[r2SCAN] orthorhombic Y2SSe2 (Immm, no. 71), (010)-oriented surface, 8.4 Å thin film: ionization energy = 5.6 eV
[HSEsol] orthorhombic SnGe2 (Imma, no. 74), (001)-oriented surface, slab thickness 12.0 Å, H-passivated (remark: doubtful: this k-mesh is coarse for a metal): ionization energy = 4.5 eV